First-principles data

Q: What does DFT (r2SCAN) give for a neutral magnesium vacancy (next to 2 Cu and 10 Mg) in Mg-Nb-Cu compound Mg14NbCu [P-6m2] (calculated in a cell of 48 atoms)?
A: The electronic density of states near the Fermi level (within about 0.4 eV) is 0.411 states/eV per atom.

Q: What does LDA+U give for the (010) surface of calcium lanthanum copper telluride (CaLaCuTe3) [P2_1/m] (d_slab = 8.6 Å) (remark: doubtful: it includes the strain energy of another functional's geometry)?
A: The surface formation energy is 0.64 J/m^2.

Task: estimate the AM05 result for the Ca-Zn compound CaZn [P6_3/mmc].
Answer: electronic density of states near the Fermi level (within about 0.4 eV) 0.783 states/eV per atom

Task: estimate the DFT (r2SCAN) result for Ga substituting for Ge in Zr3CuAl3Ge2 [P-62m] (1 in 6).
Answer: energy of substitution 0.10 eV

Q: What does DFT-PBEsol give for Rb substituting for Cs in Cs2VCl4Br2 [I4/mmm] (1 in 8)?
A: The energy of substitution is 0.20 eV.

Q: What does DFT-PBEsol give for Ge substituting for Si (4-fold site) in Sr2Cu4ZnSi3 [C222] (1 in 9)?
A: The electronic density of states near the Fermi level (within about 0.4 eV) is 0.405 states/eV per atom.

Q: What does r2SCAN+rVV10 give for vanadium replacing titanium (5-fold site) in TiO2(B) (on 1 of 12 sublattice sites)?
A: The total magnetic moment per cell is 1 μB and the max. atomic spin moment m_s is 0.743 μB.

Q: What does hybrid DFT (HSE06) give for the (10-10) surface of Ta-Mo compound TaMo5 [P-3m1] (d_slab = 15.5 Å)?
A: The E_vac − E_F is 4.01 eV.

Q: What does DFT (r2SCAN) give for the Ag-Al compound Ag2Al [P4/nmm] (remark: doubtful)?
A: The electronic density of states near the Fermi level (within about 0.2 eV) is 0.289 states/eV per atom.

Task: estimate the BEEF-vdW result for the (001) surface of U-Pt compound UPt [Cmcm] (d_slab = 7.9 Å) (remark: doubtful: it includes the strain energy of another functional's geometry).
Answer: surface formation energy 1.32 J/m^2

Task: estimate the DFT (r2SCAN) result for germanium replacing phosphorus (site 3 of 4) in indium gallium phosphide (In3GaP4) [Pm] (on 1 of 16 sublattice sites).
Answer: lattice parameter a 6.768 angstrom, b-axis lattice constant 4.061 angstrom, c-axis lattice parameter 7.123 angstrom, doped-site bond distance d_avg, averaged over the 4 nearest neighbours 2.568 angstrom and relative change in volume per atom 0.663 %

Q: What does r2SCAN+D4 give for Te substituting for Hg in Cu2HgSiSe4 [Pmn21] (1 in 4) (remark: doubtful: it includes the strain energy of another functional's geometry)?
A: The energy of substitution is 1.90 eV.